Computed values

uncovered (110) face of molybdenum, surface Mo atom (bonded to 2 H and 10 Mo, and to 2 C of the adsorbate; level with the adsorbate-free surface's top heavy atom) beside reacted SiH3(NEt2) (split into C4H11NSi (on Mo) and 2 × H (on Mo)), coverage 0.89 per nm²; r2SCAN+rVV10 (remark: other products may be lower); bonded Mo–H distance 2.14 Å; minimum bond distance r_min(Mo–Mo) 2.66 Å; maximum Mo–Mo bond length 3.18 Å; shortest Mo(surface)–C(adsorbate) bond length 2.49 Å; maximum bond length r_max(Mo–C_ads) 2.58 Å